Task: estimate the transition-state theory on HSE06-D3(BJ)//r2SCAN+rVV10 result for the reaction N-H* + Y(MeCp)3 → N-Y(MeCp)2* + MeCpH (first ligand exchange) on NH2/NH-terminated β-Si3N4(0001) (6.0 and 6.0 nm⁻², respectively) (1.50 nm² cell) (remark: r2SCAN+rVV10 missed its lab check on barriers).
Answer: log10 of the rate constant (s⁻¹) for reaction from the adsorbed state at 100 °C -11.0, log10 of the rate constant (s⁻¹) for reaction from the adsorbed state at 200 °C -6.1, log10 of the rate constant (s⁻¹) for reaction from the adsorbed state at 300 °C -2.9 and log10 of the rate constant (s⁻¹) for reaction from the adsorbed state at 400 °C -0.6

Task: estimate the transition-state theory on rev-vdW-DF2//r2SCAN+rVV10 result for the reaction ZrCl4 → ZrCl3* + Cl* (dissociative adsorption) on bare α-quartz SiO2(0001), closed by siloxane bridges (1.44 nm² cell) (remark: r2SCAN+rVV10 missed its lab check on barriers; may be largely strain).
Answer: log10 of the rate constant (s⁻¹) for reaction from the adsorbed state at 300 °C -20.6 and log10 of the rate constant (s⁻¹) for reaction from the adsorbed state at 400 °C -15.8

Task: estimate the transition-state theory on rev-vdW-DF2//r2SCAN+rVV10 result for the reaction Ge-H* + BCl3 → Ge-Cl* + BHCl2 (ligand's swap with surface hydrogen) on Ge(100)-(2×1), with one H on each dimer atom (1.28 nm² cell) (remark: not checked against measurements).
Answer: log10 of the rate constant in s⁻¹ from the adsorbed state at 300 °C 9.1 and log10 of the rate constant in s⁻¹ from the adsorbed state at 400 °C 9.6

Task: estimate the transition-state theory on HSE06-D3(BJ)//r2SCAN+rVV10 result for the etch step (*Ge)(*GeH)(*Si)Si(OH) + HF(g) + H2O(g) → (*GeH)(*Si)SiF(OH) + *GeH + H2O(g) (HF breaking the Si-Ge back bond, with H2O as the proton's relay) on Si0.5Ge0.5(100), with OH on each dimer's Si and H on its Ge, on alternate sides of the row (at the Si that starts bonded to O at 1.66, Si at 2.36, Ge at 2.39 and Ge at 2.47 Å, whose 2.39 Å bond breaks, 1.22 nm² cell) (remark: r2SCAN+rVV10 missed its lab check on barriers; one random arrangement of the alloy).
Answer: log10 of the rate constant in s⁻¹ for reaction from the adsorbed state at 600 °C 0.8

Q: What does transition-state theory on HSE06-D3(BJ)//r2SCAN+rVV10 give for the reaction GeCl4(g) → GeCl3* + Cl* (dissociative adsorption) at the two atoms of the upper terrace's last dimer (bare Si and bare Si) on otherwise hydrogen-terminated Si(001) 2x1 surface with rebonded SB-type steps (4.73 nm² cell) (remark: r2SCAN+rVV10 missed its lab check on barriers)?
A: The log10 of the rate constant in s⁻¹ from the adsorbed state at 800 °C is 11.3 and the log10 of the rate constant in s⁻¹ from the adsorbed state at 1000 °C is 11.5.

Q: What does transition-state theory on rev-vdW-DF2//r2SCAN+rVV10 give for the reaction CH3* + H* → CH4(g) (recombinative desorption) at two top atoms that face each other across a trough (Ge-CH3 and Sn-H) on hydrogen-passivated germanium (110) surface outside the reaction site (1.36 nm² cell) (remark: r2SCAN+rVV10 missed its lab check on barriers)?
A: The log10(k/s⁻¹) from the start of the reaction path at 300 °C is -2.7, the log10(k/s⁻¹) from the start of the reaction path at 400 °C is -0.4 and the log10(k/s⁻¹) from the start of the reaction path at 500 °C is 1.4.

Task: estimate the transition-state theory on r2SCAN+rVV10 result for the reaction O-H* + Pt(acac)2 → O-Pt(acac)* + Hacac (first ligand exchange) on hydroxylated α-Al2O3(0001) slab carrying 15.3 bridging OH groups per square nanometre (1.37 nm² cell) (remark: this method missed its lab check on barriers).
Answer: log10 of the rate constant (s⁻¹) for reaction from the adsorbed state at 100 °C -15.0, log10 of the rate constant (s⁻¹) for reaction from the adsorbed state at 200 °C -9.0, log10 of the rate constant (s⁻¹) for reaction from the adsorbed state at 300 °C -5.2 and log10 of the rate constant (s⁻¹) for reaction from the adsorbed state at 400 °C -2.4

Q: What does transition-state theory on ωB97M-V//r2SCAN+rVV10 give for the etch step SOCl2(g) → Cl (on 1 Hf) + SOCl (on 1 Hf and 1 O), with the surface's O-Hf formed, and Hf-O parted (SOCl2 breaking its S-Cl bond) on bare a-HfO2 (1.19 nm² cell) (remark: not checked against measurements; one patch of a glass that a learned potential made)?
A: The log10 of the rate constant (s⁻¹) from the adsorbed state at 25 °C is 4.4, the log10 of the rate constant (s⁻¹) from the adsorbed state at 250 °C is 7.7 and the log10 of the rate constant (s⁻¹) from the adsorbed state at 600 °C is 9.4.

Q: What does transition-state theory on r2SCAN+rVV10 give for the reaction N2H4 → NHNH2* + H* (dissociative adsorption) on tungsten (110) surface with half a monolayer of oxygen adsorbed in three-fold hollows in a (2×1) pattern (1.13 nm² cell) (remark: this method missed its lab check on barriers)?
A: The log10 of the rate constant in s⁻¹ from the adsorbed state at 100 °C is 6.0, the log10 of the rate constant in s⁻¹ from the adsorbed state at 200 °C is 7.5, the log10 of the rate constant in s⁻¹ from the adsorbed state at 300 °C is 8.5 and the log10 of the rate constant in s⁻¹ from the adsorbed state at 400 °C is 9.1.

Q: What does transition-state theory on HSE06-D3(BJ)//r2SCAN+rVV10 give for the reaction O-H* + AlMe2(OiPr) → O-AlMe(OiPr)* + CH4 (first ligand exchange) on monoclinic ZrO2(-111) with a hydroxylated surface: terminal OH 2.3 nm⁻², bridging OH 2.3 nm⁻², H2O 2.3 nm⁻² (1.33 nm² cell) (remark: r2SCAN+rVV10 missed its lab check on barriers; other bonds change too)?
A: The log10 of the rate constant in s⁻¹ from the adsorbed state at 100 °C is 5.8, the log10 of the rate constant in s⁻¹ from the adsorbed state at 200 °C is 7.3, the log10 of the rate constant in s⁻¹ from the adsorbed state at 300 °C is 8.3 and the log10 of the rate constant in s⁻¹ from the adsorbed state at 400 °C is 9.0.

Task: estimate the transition-state theory on r2SCAN+rVV10 result for the reaction PH2C(CH3)3(g) → PHC(CH3)3* + H* (dissociative adsorption; PHC(CH3)3 goes to the In atom and H to the As atom) at two bonded surface atoms (bare In and bare As) on bare InAs(110) (1.57 nm² cell) (remark: this method missed its lab check on barriers).
Answer: log10 of the rate constant in s⁻¹ from the adsorbed state at 400 °C 2.5, log10 of the rate constant in s⁻¹ from the adsorbed state at 550 °C 4.4 and log10 of the rate constant in s⁻¹ from the adsorbed state at 700 °C 5.7

Q: What does transition-state theory on HSE06-D3(BJ)//r2SCAN+rVV10 give for the ligand transfer O* + WOF4 → O-WOF3* + F*, which hands F to a top Zn atom (originally bonded to 3 O) on bare (10-10) face of hexagonal wurtzite ZnO (1.34 nm² cell) (remark: not checked against measurements; a higher saddle may lie on the way)?
A: The log10 of the rate constant (s⁻¹) from the adsorbed state at 150 °C is 6.2, the log10 of the rate constant (s⁻¹) from the adsorbed state at 250 °C is 7.5 and the log10 of the rate constant (s⁻¹) from the adsorbed state at 350 °C is 8.3.

Task: estimate the transition-state theory on RPBE//r2SCAN+rVV10 result for the etch step *Zn + *SH + HF(g) + H2O(g) → *Zn-F + H2O(g) + H2S(g) (HF turning SH into H2S, with H2O as the proton's relay) on zinc-blende ZnS(110), one H2S per outermost Zn, one in three present as SH + H (1.22 nm² cell) (remark: not checked against measurements; a lower path may exist; the products lie above the transition state; the reference surface relaxed to a lower form).
Answer: log10 of the rate constant (s⁻¹) from the adsorbed state at 25 °C -7.1, log10 of the rate constant (s⁻¹) from the adsorbed state at 250 °C 1.0 and log10 of the rate constant (s⁻¹) from the adsorbed state at 600 °C 5.3

Task: estimate the transition-state theory on rev-vdW-DF2//r2SCAN+rVV10 result for the reaction O-H* + TiCp(NMe2)3 → O-Ti(NMe2)3* + CpH (first ligand exchange) on hydroxylated anatase TiO2(001) (4.7 terminal OH nm⁻²) (1.28 nm² cell) (remark: r2SCAN+rVV10 missed its lab check on barriers; a barrierless path may exist; a lower path may exist; charge probably enters the slab's conduction band, so it's sensitive to the k-mesh and method).
Answer: log10 of the rate constant in s⁻¹ from the adsorbed state at 100 °C 1.7, log10 of the rate constant in s⁻¹ from the adsorbed state at 200 °C 4.1, log10 of the rate constant in s⁻¹ from the adsorbed state at 300 °C 5.7 and log10 of the rate constant in s⁻¹ from the adsorbed state at 400 °C 6.9

Q: What does transition-state theory on rev-vdW-DF2//r2SCAN+rVV10 give for the reaction N-AlH2(NEtMe2)* + NH3 → N-AlH(NH2)(NEtMe2)* + H2 (co-reactant's ligand exchange; following N-H* + AlH3(NEtMe2) → N-AlH2(NEtMe2)* + H2; the grafted Al is bonded to one N and two NH2 of the surface) on AlN (10-10) facet with one Al–NH2 bond per top Al and one N–H bond per top N (0.93 nm² cell) (remark: r2SCAN+rVV10 missed its lab check on barriers; a ligand had already left the adsorbed group, unlike in the equation; the reference surface relaxed to a lower form; the starting fragment isn't quite the equation's)?
A: The log10 of the rate constant (s⁻¹) for reaction from the adsorbed state at 300 °C is 7.1 and the log10 of the rate constant (s⁻¹) for reaction from the adsorbed state at 400 °C is 7.8.

Q: What does transition-state theory on rev-vdW-DF2//r2SCAN+rVV10 give for the reaction OH* + MeOH → OMe* + H2O (surface group's replacement) on amorphous InGaZnO4 with a surface OH density of 6.9 nm⁻² (1.16 nm² cell) (remark: not checked against measurements; one patch of a glass that a learned potential made; the barrier may be largely the molecule's release from another site; the products lie above the transition state)?
A: The log10 of the rate constant (s⁻¹) for reaction from the adsorbed state at 300 °C is 6.2 and the log10 of the rate constant (s⁻¹) for reaction from the adsorbed state at 400 °C is 7.0.